DFT results

PBE predicts that FeCo<sub>4</sub> (I4/mmm, no. 139) (+1% [100] uniaxial strain) has a density of states within about 0.2 eV of the Fermi level of 0.942 states/eV per atom, a spin polarisation near the Fermi level of -59.98 % and a largest spin moment on one atom of 2.489 μB.
r2SCAN predicts that MnSe (R-3m, no. 166) has a hole mass (harmonic mean over directions) of 0.305 m_e and a largest spin moment on one atom of 4.371 μB.
r2SCAN predicts that CoV<sub>2</sub>Se<sub>4</sub> (C2/m, no. 12) (-1% [100] uniaxial strain) has a lattice constant a of 12.61 Å, a lattice constant b of 3.395 Å, a lattice constant c of 6.100 Å, a density of 6.768 g/cm³, a mean distance to the nearest neighbour of 2.411 Å and a shortest distance from Co to its first shell of neighbours of 2.409 Å.
AM05 gives PdNi3Ge2Si2 (Pm) (-0.75% biaxial strain in the (010) plane) a density of states within about 0.2 eV of the Fermi level of 0.294 states/eV per atom.